Computed values

According to r2SCAN+D3(BJ), niobium tungsten molybdenum selenide (NbW₂MoSe₈) [Pmm2] (+0.75% (010) biaxial strain) has an a-axis length of 3.367 Å, a lattice parameter b of 12.88 Å, a c-axis lattice parameter of 5.831 Å, a crystal density of 7.802 g/cc, an average nearest-neighbor distance of 2.540 Å and a shortest W–neighbor distance in the first coordination shell of 2.527 Å.